PBEsol (partly with r²SCAN force constants) + T-matrix and Boltzmann transport run on cubic diamond (C), Nb at a substitutional site, defect charge -1, spin moment 2 μB, phonon-electron scattering not included (remark: the same calculation in r2SCAN missed its lab check on dopants that give free carriers; leaves out scattering by the defect's spin or reorientation; rough, as it's largely extrapolated to long waves; from a small supercell, whose images affect the defect strongly) finished: lattice thermal conductivity at 300 K (1e21 defects/cm³) = 109 W/(m K)
HSE06 (partly with r²SCAN force constants) + T-matrix and Boltzmann transport run on AlN, Mg interstitial defect, charge state +2, free-carrier scattering neglected, directionally averaged (remark: the same calculation in r2SCAN missed its lab check on dopants that give free carriers; the defect's scattering is probably a little low) finished: lattice thermal conductivity at 300 K (1e17 defects/cm³) = 340 W/(m K), lattice thermal conductivity at 300 K (1e18 defects/cm³) = 335 W/(m K), lattice thermal conductivity at 300 K (1e19 defects/cm³) = 299 W/(m K), lattice thermal conductivity at 300 K (1e20 defects/cm³) = 183 W/(m K), lattice thermal conductivity at 300 K (1e21 defects/cm³) = 76.0 W/(m K)
r²SCAN + T-matrix and Boltzmann transport run on β-N4Si3 in P6_3/m, N-site P, 6h N site, charge +1, 1 unpaired electron, no free-carrier scattering, 1e20 defects/cm³ (remark: this method missed its lab check on dopants that give free carriers; the defect's scattering is probably a little low; leaves out scattering by the defect's spin or reorientation; this method makes the pure crystal's conductivity far too high) finished: lattice thermal conductivity at 300 K (perpendicular to c) = 60.0 W/(m K), lattice thermal conductivity at 300 K (along c) = 113 W/(m K)
r²SCAN + T-matrix and Boltzmann transport run on monoclinic Ga2O3, O-site H, 3-coordinated O site next to two Ga_tet, net charge +1, free-carrier scattering not included, orientational average (remark: this method missed its lab check on dopants that give free carriers; the defect's scattering is probably a little low) finished: lattice thermal conductivity at 300 K (1e17 defects/cm³) = 18.7 W/(m K), lattice thermal conductivity at 300 K (1e18 defects/cm³) = 18.7 W/(m K), lattice thermal conductivity at 300 K (1e19 defects/cm³) = 18.5 W/(m K), lattice thermal conductivity at 300 K (1e20 defects/cm³) = 16.9 W/(m K), lattice thermal conductivity at 300 K (1e21 defects/cm³) = 11.8 W/(m K)
PBEsol (partly with r²SCAN force constants) + T-matrix and Boltzmann transport run on GaN, N-site Se, charge state +1, free-carrier scattering neglected, directionally averaged (remark: the same calculation in r2SCAN missed its lab check on dopants that give free carriers; the defect's scattering is probably a little low) finished: lattice thermal conductivity at 300 K (1e17 defects/cm³) = 224 W/(m K), lattice thermal conductivity at 300 K (1e18 defects/cm³) = 220 W/(m K), lattice thermal conductivity at 300 K (1e19 defects/cm³) = 193 W/(m K), lattice thermal conductivity at 300 K (1e20 defects/cm³) = 115 W/(m K), lattice thermal conductivity at 300 K (1e21 defects/cm³) = 44.2 W/(m K)
PBEsol (partly with r²SCAN force constants) + T-matrix and Boltzmann transport run on wurtzite BeO, Be-site Hf, direction-averaged, q = +2, n_def = 1e20 cm⁻³, carrier-phonon scattering not included (remark: the same calculation in r2SCAN missed its lab check on dopants that give free carriers; the defect's scattering is probably a little low; rough, as a distortion around the defect is nearly unstable) finished: lattice thermal conductivity at 300 K (with only the defect's force-constant change) = 158 W/(m K)
r²SCAN + T-matrix and Boltzmann transport run on 4H-CSi, Li interstitial defect, polytype 4H, defect charge +1, defect conc. 1E20/cm3, excl. free-carrier scattering, directional avg. (remark: this method missed its lab check on dopants that give free carriers; the defect's scattering is probably a little low) finished: lattice thermal conductivity at 300 K (with only the defect's force-constant change, as if it had no mass) = 357 W/(m K)
PBEsol (partly with r²SCAN force constants) + T-matrix and Boltzmann transport run on MgO, O-site P, charge-neutral paramagnetic centers with 1 unpaired electron, N_def = 1×10^20 cm^-3 (remark: the same calculation in r2SCAN missed its lab check; leaves out scattering by the defect's spin or reorientation; the change in the bonds probably reaches beyond the atoms calculated; sensitive to a small gap between the defect's levels) finished: lattice thermal conductivity at 300 K (with only the defect's mass change) = 51.6 W/(m K), lattice thermal conductivity at 300 K (with only the defect's force-constant change) = 31.8 W/(m K)